Calculated properties

| compound | symmetry | system | method | remark | result |
|---|---|---|---|---|---|
| bixbyite In2O3 | Ia-3 | Al on In's site next to Zn on In's site, charge -1, on the In site with 6 O at 2.18 Å and the In site with 6 O at 2.13 to 2.23 Å, atom: O with 1 Al at 1.92 Å, 2 In at 2.12 to 2.19 Å and 1 Zn at 2.35 Å, 1.9 Å from the defect | PBEsol ΔSCF on r2SCAN geometries | such values missed their lab check | core-level O 1s binding-energy shift (relative to the perfect crystal) -0.80 eV |
| chlorine-passivated Si(111) surface with one Cl per outermost Si atom | - | O atom (in H2O, which has no bond to the surface; bonded to 2 H) of reacted H2O2 (split into H2O (with no bond to the surface) and O (on Si)), coverage 0.87 per nm² | r2SCAN ΔSCF on r2SCAN+rVV10 geometries | not checked against measurements; other products may be lower | core-level O 1s binding-energy shift (relative to O bonded to H and O in gaseous H2O2) -2.91 eV; initial-state part of the O 1s shift (relative to O bonded to H and O in gaseous H2O2) -1.86 eV; final-state (screening) part of the O 1s shift (relative to O bonded to H and O in gaseous H2O2) -1.05 eV |
| amorphous In-Zn oxide (In:Zn = 2:1) | - | O atom (of a hydroxyl; neighbours Zn at 1.98 Å (which has 4 O), In at 2.23 Å (6 O), In at 2.27 Å (6 O); H at 0.969 Å; 0.97 Å from the defect) at an O vacancy holding two H (charge +2; as one H on metal and a hydroxyl; the missing O was bonded to 3 In and 1 Zn; nearest metals In at 2.1 Å, In at 2.1 Å, In at 2.6 Å, Zn at 2.9 Å and In at 3.2 Å) | LAK ΔSCF on r2SCAN geometries | a learned potential made the glass; without the cell's charged background, about 0.2 eV higher per unit of positive charge | core-level O 1s binding-energy shift (relative to its element's mean in the defect-free film) 2.17 eV |
| amorphous In-Ga-Zn-O (In:Ga:Zn = 1:1:4) | - | O atom (neighbours Ga at 1.91 Å (which has 4 O), Ga at 1.98 Å (4 O), Zn at 2.03 Å (4 O), In at 2.29 Å (5 O); 3.05 Å from the defect) at an O vacancy (charge +2; the missing O was bonded to 2 In and 2 Zn; nearest metals Zn at 2.2 Å, Zn at 2.2 Å, Ga at 2.7 Å, In at 2.8 Å and In at 2.9 Å) | HSE06 ΔSCF on r2SCAN geometries | not checked against measurements; a learned potential made the glass; without the cell's charged background, about 0.2 eV higher per unit of positive charge | core-level O 1s binding-energy shift (relative to its element's mean in the defect-free film) 0.83 eV |
| β-Ga2O3(-201) capped with amorphous Al2O3 | - | O atom (bonded to 1 H at 0.96 Å and 3 Ga at 2.02 to 2.10 Å; bonded to the added H; 1.4 Å into the β-Ga2O3 from the interface) at an O vacancy with added 2 H (charge +2; 0.6 Å into the amorphous Al2O3 from the interface) in a stack | PBEsol ΔSCF on HSE06 geometries | atoms' shifts narrowly missed their lab check; one small model of the interface; the glass has partly ordered; atoms move off their sites | core-level O 1s binding-energy shift (relative to the mean line inside the β-Ga2O3 without the defect) 1.82 eV; initial-state part of the O 1s shift (relative to the mean line inside the β-Ga2O3 without the defect) 1.14 eV; final-state (screening) part of the O 1s shift (relative to the mean line inside the β-Ga2O3 without the defect) 0.68 eV |
| amorphous In-Ga-Zn-O (In:Ga:Zn = 2:3:1) | - | O atom (neighbours Ga at 1.86 Å (which has 5 O), Ga at 1.87 Å (4 O), Ga at 1.93 Å (5 O)), defect-free, quenched sample 4 | r2SCAN ΔSCF | not checked against measurements; a learned potential made the glass | core-level O 1s binding-energy shift (relative to its element's mean in the defect-free film) 0.89 eV |
| a-Al2O3/a-SiO2 stack | - | O atom (bonded to 2 Si at 1.61 to 1.63 Å with an angle of 151°; 3.6 Å from the defect's centre; 5.4 Å into the amorphous SiO2 from the interface) at interstitial H (charge +1; 3.3 Å into the amorphous SiO2 from the interface) in a stack | HSE06 ΔSCF | atoms' shifts narrowly missed their lab check; one small model of the interface; includes this model's interface dipole | core-level O 1s binding-energy shift (relative to the mean line inside the amorphous Al2O3 without the defect) 1.23 eV |
| amorphous phase of InGaZnO4 (3 K/ps quench) | - | O atom (neighbours Ga at 1.77 Å (which has 3 O), Ga at 1.83 Å (4 O), Zn at 2.08 Å (5 O); 3.12 Å from the defect) at an O vacancy (charge +2; the missing O was bonded to 1 In, 1 Ga and 1 Zn; nearest metals In at 2.1 Å, Ga at 2.4 Å, Zn at 2.7 Å, Ga at 3.6 Å and Ga at 3.7 Å) | r2SCAN ΔSCF | not checked against measurements; a learned potential made the glass; includes a lasting rearrangement of the glass; without the cell's charged background, about 0.2 eV higher per unit of positive charge | core-level O 1s binding-energy shift (relative to its element's mean in the defect-free film) 1.22 eV |
| Si(110)/SiO2/HfO2 stack | - | O atom (bonded to 3 Hf at 1.99 to 2.05 Å; 2.8 Å from the defect's centre; 1.5 Å into the amorphous HfO2 from the SiO2/HfO2 interface nearest the channel's upper face) at an O vacancy (charge 0; 0.9 Å into the amorphous HfO2 from the SiO2/HfO2 interface nearest the channel's upper face) in a stack | HSE06 ΔSCF | atoms' shifts narrowly missed their lab check; one small model of the interface | core-level O 1s binding-energy shift (relative to the same atom without the defect) -0.08 eV |
| amorphous Ga-Zn mixed oxide with a molar Ga-to-Zn ratio of 1:1 | - | O atom (neighbours Ga at 1.88 Å (which has 4 O), Ga at 1.91 Å (4 O), Zn at 1.91 Å (3 O); 2.35 Å from the defect) at an O vacancy (charge +2; the missing O was bonded to 1 Ga and 3 Zn; nearest metals Ga at 2.1 Å, Zn at 2.2 Å, Zn at 2.3 Å, Zn at 2.4 Å and Zn at 3.7 Å) | LAK ΔSCF on r2SCAN geometries | not checked against measurements; a learned potential made the glass; without the cell's charged background, about 0.2 eV higher per unit of positive charge | core-level O 1s binding-energy shift (relative to its element's mean in the defect-free film) 0.77 eV |
| amorphous In-Ga-Zn-O (In:Ga:Zn = 3:2:1) | - | O atom (neighbours Ga at 1.88 Å (which has 4 O), Ga at 2.01 Å (5 O), In at 2.13 Å (5 O), In at 2.45 Å (5 O); 3.39 Å from the defect) at an O vacancy (charge 0; the missing O was bonded to 1 In, 1 Ga and 2 Zn; nearest metals In at 1.7 Å, Zn at 1.9 Å, Zn at 2.2 Å, Ga at 2.6 Å and In at 3.6 Å) | LAK ΔSCF on r2SCAN geometries | not checked against measurements; a learned potential made the glass; includes a lasting rearrangement of the glass | core-level O 1s binding-energy shift (relative to its element's mean in the defect-free film) 0.83 eV |
| a-Al2O3/a-In3GaZn2O8 stack | - | O atom (bonded to 3 Al at 1.73 to 2.07 Å; 4.2 Å into the amorphous Al2O3 from the interface) in a stack | HSE06 ΔSCF | atoms' shifts narrowly missed their lab check; one small model of the interface | core-level O 1s binding-energy shift (relative to the mean line inside the amorphous Al2O3) -0.55 eV |
| amorphous In-Ga-Zn-O (In:Ga:Zn = 5:1:6) | - | random atom, defect-free | r2SCAN ΔSCF | not checked against measurements; a learned potential made the glass | core-level O 1s binding-energy shift (relative to its element's mean in the defect-free film, mean over the 10 sites where it's bonded to 3 In and 1 Zn) -0.14 eV; core-level O 1s binding-energy shift (relative to its element's mean in the defect-free film, mean over the 3 sites where it's bonded to 4 In) 0.05 eV; core-level O 1s binding-energy shift (relative to its element's mean in the defect-free film, mean over the 5 sites where it's bonded to 1 In, 1 Ga and 2 Zn) 0.27 eV; core-level O 1s binding-energy shift (relative to its element's mean in the defect-free film, mean over the 3 sites where it's bonded to 1 In and 2 Zn) -0.43 eV; core-level O 1s binding-energy shift (relative to its element's mean in the defect-free film, mean over the 7 sites where it's bonded to 1 In and 3 Zn) 0.11 eV; core-level O 1s binding-energy shift (relative to its element's mean in the defect-free film, mean over the 3 sites where it's bonded to 4 Zn) -0.13 eV |
| a-Al2O3/a-InGaZnO4 stack | - | O atom (bonded to 2 Ga at 1.82 Å and 1 Zn at 1.92 Å; 3.0 Å from the defect's centre; 2.5 Å into the amorphous InGaZnO4 from the interface) at an O vacancy with added S (charge 0; 2.6 Å into the amorphous InGaZnO4 from the interface) in a stack | r2SCAN ΔSCF on HSE06 geometries | atoms' shifts narrowly missed their lab check; one small model of the interface | core-level O 1s binding-energy shift (relative to the mean line inside the amorphous InGaZnO4 without the defect) 0.36 eV |
| amorphous HfO2/monolayer WSe2 stack | - | O atom (bonded to 4 Hf at 2.07 to 2.44 Å; 5.1 Å from the defect's centre; 3.0 Å into the amorphous HfO2 from the interface) at an O vacancy (charge 0; 6.4 Å into the amorphous HfO2 from the interface) in a stack | HSE06 ΔSCF on HSE06+D3(BJ) geometries | atoms' shifts narrowly missed their lab check; one small model of the interface | core-level O 1s binding-energy shift (relative to the mean line inside the amorphous HfO2 without the defect) -0.18 eV |
| clean Cu2O(111) slab | - | O atom (bonded to C, and to Cu of the surface) of intact adsorbed acetic acid, coverage 0.81 per nm² | HSE06 ΔSCF on r2SCAN+rVV10 geometries | not checked against measurements; another termination may be more stable; the surface is metastable, as it has a lower form; includes a rearrangement of the slab | core-level O 1s binding-energy shift (relative to O bonded to C in gaseous AcOH) -0.15 eV |
| a-HfO2/a-In2O3 stack | - | O atom (bonded to 1 Hf at 2.09 Å and 3 In at 2.22 to 2.39 Å; 2.3 Å from the defect's centre; 2.1 Å into the amorphous In2O3 from the interface) at an O vacancy (charge +2; 2.6 Å into the amorphous In2O3 from the interface) in a stack | PBEsol ΔSCF on HSE06 geometries | atoms' shifts narrowly missed their lab check; one small model of the interface; includes a wider rearrangement of the stack | core-level O 1s binding-energy shift (relative to the mean line inside the amorphous In2O3 without the defect) 0.44 eV; initial-state part of the O 1s shift (relative to the mean line inside the amorphous In2O3 without the defect) 0.45 eV; final-state (screening) part of the O 1s shift (relative to the mean line inside the amorphous In2O3 without the defect) -0.01 eV |